At the r2SCAN meta-GGA level, a Zn atom (bonded to 4 O and 1 H; to 4 O without the defect; 1.71 Å from the defect) at interstitial H (charge -1; as H on metal; nearest metals Ga at 1.6 Å, Zn at 1.7 Å, Ga at 3.1 Å, Ga at 3.1 Å and Ga at 3.1 Å) in amorphous InGaZnO4 of low density (5.53 g/cm³) (remark: not checked against measurements; a learned potential made the glass; usually not the lowest form at this charge; without the cell's charged background, about 0.2 eV higher per unit of positive charge; with the core hole its sign may differ) shows an initial-state Zn 1s binding-energy shift (relative to its element's mean in the defect-free film) of 0.09 eV and an initial-state Zn 1s binding-energy shift (relative to the same atom without the defect) of -0.03 eV.